Simulation summary

amorphous Sn80In12Si8 oxide / r²SCAN+rVV10 (remark: a learned potential made the glass) / vibrational specific heat (harmonic, T = 500 K): 0.457 J g⁻¹ K⁻¹ / vibrational specific heat (harmonic, T = 600 K): 0.473 J g⁻¹ K⁻¹
amorphous yttrium-oxygen (40 at.% Y and 60 at.% O), Cu interstitial defect, mean across sites / HSE06 (remark: this method failed its lab check; a learned potential made the glass) / acceptor ionization energy (0/1-): 3.73 eV / (0/1-) thermodynamic transition level below the conduction band edge: 1.42 eV / (1+/1-) thermodynamic transition level above the valence band edge: 4.03 eV / (1+/1-) thermodynamic transition level below the conduction band edge: 1.13 eV
amorphous hafnium-oxygen (33.3 at.% Hf and 66.7 at.% O), Yb dopant on a Hf site / HSE06 (remark: this method missed its lab check; a learned potential made the glass; often inside a band) / σ[ε_vert(-1→-2) − E_VBM] over sites: 0.27 eV
amorphous Ta0.67Si0.33Ox / r²SCAN+rVV10 (remark: a learned potential made the glass; this method failed its lab check; its conductivities tend to be low) / Allen-Feldman thermal conductivity at 100 K: 0.320 W/mK / Allen-Feldman thermal conductivity at 150 K: 0.424 W/mK / Allen-Feldman thermal conductivity at 200 K: 0.499 W/mK / Allen-Feldman thermal conductivity at 250 K: 0.556 W/mK / Allen-Feldman thermal conductivity at 400 K: 0.664 W/mK / Allen-Feldman thermal conductivity at 500 K: 0.704 W/mK